We ran PBEsol on ordered YW0.5Mo0.5 (P4mm) and found that its energy of formation is 0.2 eV/atom.